Calculated properties

Tl2Te2O5 in P21/c by r2SCAN+rVV10 → bulk elastic modulus 24 GPa